{"compound": "Nb3Ta3As3SbP2", "space_group": "C2, No. 5", "method": "PET-OMat-S (machine-learned potential)", "ΔH_f [eV/atom]": -0.56}
{"compound": "InPS4", "space_group": "I-4, No. 82", "method": "PBEsol+D3(BJ)", "remark": "doubtful: it includes the strain energy of another functional's geometry", "ΔH_f [eV/atom]": -0.47}